r²SCAN predicts that Si: silicon with 4 H added, structure 8cc986 has an energy from the start of -0.20 eV.